Simulation summary

PtCu (Pmmn) by rMS-RPBEl -> electronic density of states near the Fermi level (within about 0.2 eV) 0.870 states/eV per atom, ⟨v$_{F}$⟩ 3.541 10⁵ m/s